Computed values

HISS gives an O vacancy with added 2 F near the interface of SiO2 on the polar faces of 4H-SiC (2.6 Å into a-SiO2 from interface 1, SiO2/4H-SiC(0001) (Si face)) (remark: one site in one model; shallow levels aren't counted) a stable charge across the gap of 4H-SiC of 0.00 e.